First-principles data

Zn<sub>6</sub>Re (Fm-3m, no. 225) | anisotropic Eliashberg theory in PBEsol | T<sub>c</sub> (aniso. Eliashberg): 0.0 K
Hg<sub>2</sub>NiLa (Cmcm, no. 63) | anisotropic Eliashberg theory in PBEsol | T<sub>c</sub> (aniso. Eliashberg): 0.0 K